- calcium hafnium zirconium nitride Ca3HfZr2N6 (space group C2/m, monoclinic), (100) surface plane, 21.1 Å film: r2SCAN calculated band-gap energy 0.83 eV